Calculated properties

Mo3TiN4 (P2/m), (001) biaxial strain, ε∥ = +1.6%, ε⊥ = 0 by GGA-PBEsol -> DOS near EF (about ±0.2 eV) 0.428 states/eV per atom, total energy per atom referenced to zero strain 11.47 meV atom⁻¹, avg. in-plane stress (+ = tension) 12.00 GPa
Zr4C3 (R-3m) by GGA-PBE (remark: doubtful: it includes the strain energy of another functional's geometry) -> E_f -0.86 eV per atom
Cu4NiCo (R-3m) by MACE-MPA-0 (machine-learned potential) -> E_f 0.57 eV per atom
Pb2LaNaO6 (I-42m) by r²SCAN -> theoretical density 7.715 g/cm^3, mean nearest-neighbor separation 2.234 Å, unit-cell parameter a 5.807 Å, c-axis lattice parameter 8.582 Å, Pb-site bond length averaged over the 6 nearest neighbours 2.154 Å
ordered GeSe0.5Te0.5 (R-3m) by DFT-LDA -> average volume per atom 22.9 Å³/atom
In2Cu3Ag3 (Pmm2) by PBE+D3(BJ) -> calculated electronic band gap 0.00 eV
GaTe, isolated sheet, biaxial strain ε∥ = -1% by DFT-LDA -> orientationally averaged effective hole mass (harmonic average) 0.328 mₑ
AgCoSi2 (Pmc2_1), (100) plane strained biaxially by -2% by GGA-PBEsol -> calculated electronic band gap 0.00 eV
NaGaSe2 (I4/mcm) by HSE06@PBE -> calculated electronic band gap 2.44 eV
ZrNbO4 (P21/m), at 6 GPa by r²SCAN (remark: doubtful) -> DOS near EF (about ±0.4 eV) 0.555 states/eV per atom
Ni3TiGeSi3 (Pm) by PET-OMat-S (machine-learned potential) (remark: doubtful: it relaxed to a cell whose proportions differ from the given one's by over 8%) -> min. optical phonon freq. at Γ (imag. as negative) 108.2 cm^-1
In7P5As2 (R3m), +1% biaxial strain in the (0001) plane by GGA-PBE -> total energy per atom referenced to zero strain 1.971 meV atom⁻¹, avg. in-plane stress (+ = tension) 1.156 GPa